r²SCAN gives Nb₂Fe₃Ge [P6₃/mmc, #194] (remark: metallic, and in good metals electrons carry most of the heat) a B/G ratio of 1.89, a compressional wave velocity of 5.92 km s⁻¹, a vt of 3.30 km s⁻¹, a vm of 3.67 km s⁻¹, a Debye temperature TD of 455 K and a theoretical minimum κL of 1.2 W m⁻¹ K⁻¹.
r²SCAN gives CaLa₂Ga [Cmcm, #63] an electron population outside the atomic regions per formula unit of 0.20.
r²SCAN predicts that Rh₅Te₈ [P3̄m1, #164] has a compression modulus of 69 GPa.
r2SCAN+U+rVV10 shifted to the HSE06 gap gives TlCu₂MnCl₈ [P1̄, #2] a long-wavelength limit of the optical refractive index n∞ of 2.07, a high-frequency relative permittivity of 4.30, a refractive index at 589 nm of 2.26, a birefringence Δn at long wavelengths of 0.264, a refractive-index anisotropy at 589 nm of 0.552 and a direct optical absorption onset E_onset at 1 μm⁻¹ of 1.76 eV.